[a collision-limit estimate on r2SCAN-D4//PBE0-D3(BJ)] gas-phase reaction PH2(SiMe3) → PH2 + SiMe3 (remark: not checked against measurements): log10 of the upper limit to the high-pressure-limit rate constant (s⁻¹) at 200 °C = -14.5, log10 of the upper limit to the high-pressure-limit rate constant (s⁻¹) at 300 °C = -8.9, log10 of the upper limit to the high-pressure-limit rate constant (s⁻¹) at 400 °C = -4.9